Calculated properties

optB88-vdW on rev-vdW-DF2 geometries predicts that an ordered monolayer of the amine C6H7N (R-NH2 → RNH2*, R = phenyl) on bare Pt(111) surface (molecular coverage 3.75 nm⁻², 1 per periodic cell) (remark: this kind of calculation missed its lab check; such changes were mostly too negative; noisy by about 0.05 eV) has a work function difference (coated minus uncoated) of -2.66 eV.

HISS predicts that interstitial H near the interface of Al2O3 on In0.5Ga0.5As(110) (0.2 Å into the amorphous Al2O3 from interface 2, the lower (110) face of In0.5Ga0.5As against Al2O3, bonded to 1 As at charge +1, bonded to 1 Al + 1 Ga at charge -1) (remark: one site in one model; shallow levels aren't counted; includes a wider rearrangement of the stack) has an equilibrium trap charge state with the Fermi level at Ev of In0.5Ga0.5As of 1 e and a stable charge state at the CBM of In0.5Ga0.5As of -1 e.

rev-vdW-DF2 gives the reaction RuCp(CO)2* → Ru(CO)2* + (Cp)* on Ru(10-11) (remark: a much lower path may exist; DFT didn't follow the whole path) a stretched Ru-C bond length in the TS geometry (bond breaking) of 2.16 angstrom, an imaginary frequency of the transition state (magnitude, rigid slab) of 25 cm-1, a net adsorbate charge at the transition state from Bader analysis of -0.89 e and a zero-point vibrational energy correction to the forward reaction barrier of -0.11 eV.

HSE06-D3(BJ) gives the band of the symmetric Si-N stretch of NH bonded to two Si (mixed with the rock of CH3 bonded to Si; symmetric Si-C stretch of CH3 bonded to Si; one mode per cell) at the reacting site after the step N-H* + SiMe3Cl → N-SiMe2Cl* + CH4 on β-Si3N4(0001) with 6.0 NH2 and 6.0 NH per nm² (1.5 nm² cell) (remark: the product may have lower forms) a mean length of the bonds involved in the stretch of 1.709 angstrom.

RPBE on rescaled PBEsol geometries predicts that adsorbed Cl* on the (111) facet of Co in Fm-3m (unreconstructed vicinal (332), close-packed B-type steps (triangular microfacet), terrace width 11.3 Å, one Cl per 7.3 Å of step length, Cl in an fcc site at the step, bound to 2 step-edge and 1 terrace Co) (remark: not checked against measurements) has a relative energy ΔE with respect to the most favorable terrace site of -0.28 eV.

RPBE//rev-vdW-DF2 gives the reaction ZrHBr3* → ZrBr3* + H* on Al-terminated D023-ZrAl3(110) (remark: this method puts whole depositions too far uphill) a reaction energy for separately adsorbed reactants and products of 0.47 eV.

HSE06 gives Mg on Si's site next to P on Si's site in 4H-SiC in P63mc (4H polytype, charge +1, spin 1, on the quasi-cubic site of Si and the quasi-cubic site of Si, about C1 symmetry) a N↑ − N↓ summed over all C atoms of 1.83 electrons, a N↑ − N↓ summed over all Mg atoms of 0.10 electrons, a N↑ − N↓ summed over all P atoms of 0.00 electrons and a N↑ − N↓ summed over all Si atoms of 0.06 electrons.

DD-PBE0 on HSE06 geometries gives the (V_O–Zr_La) defect complex in hexagonal La2O3 in P-3m1 (charge +2, spin 1/2, on the O site with 4 La at a mean 2.39 Å, about C3v symmetry, nucleus: La with 7 O at 2.37 to 2.72 Å, 3.92 Å from the atom with the most spin, mean of 3 alike) (remark: hardly checked against measurements for such a metal; the orbital term is left out, and may be large; the isotropic part lacks core polarization) an isotropic hyperfine constant a_iso of ¹³⁹La of 18.1 MHz and an axial component T of the ¹³⁹La A-tensor (A∥ = a_iso + 2T) of 0.33 MHz.

r2SCAN with HSE06 band edges predicts that Ta on Al's site in InAlP2 in P-4m2 (with the pure elements as reservoirs) (remark: not checked against measurements) has an energy of defect formation with the Fermi level at the gap centre of 2.27 eV and a favoured charge state with the Fermi energy at the middle of the band gap of 1 e.

PBEsol on r2SCAN geometries gives Si on Zr's site (3.2 Å into the orthorhombic Hf0.5Zr0.5O2 from the electrode's outer plane that the polarization points away from; nearest its centre are Si at 0.0 Å, O at 1.6 Å and O at 1.6 Å) in a stack of orthorhombic Hf0.5Zr0.5O2 sandwiched between two TiN(111) electrodes with 5.6 extra O/nm² (remark: atoms' shifts narrowly missed their lab check; one small model of the interface; the oxide has a head-to-head domain wall) a defect-induced initial-state O 1s CLS of a single atom at 3.4 Å from the centre of the defect of 0.04 eV, an initial-state ΔBE(O 1s) due to the defect (avg. of 2 atoms, lower ΔBE of 2 site types 3.5 Å from defect center) of -0.03 eV and a defect-induced ΔEB(O 1s) (initial state, one atom 3.5 Å from the defect center, higher of 2 distinct values there) of 0.02 eV.

rev-vdW-DF2 gives Ti(N(CH3)2)3Cp adsorbed on Si-terminated C54-TiSi2(111) precovered with 8.8 Cl per nm² (lateral cell area: 1.82 nm²) (remark: this method missed its lab check on clean surfaces; may include a further rebuilding of the surface; it binds differently on the clean surface) a change in adsorption energy relative to the clean surface (positive = weaker binding) of 0.47 eV.

r2SCAN gives a Si dangling bond (backed by three C) with N in place of the Si near the interface of SiO2 on the polar faces of 4H-SiC (model 3) (in the 4H-SiC, 0.7 Å away from interface 1 with SiO2, Si face (0001)) (remark: one site in one model; one charge is only metastable; the same calculation in HSE06 missed its lab check) a 0/-1 CTL referenced to the 4H-SiC VBM of 2.63 eV and a -1/-2 CTL referenced to the 4H-SiC VBM of 3.10 eV.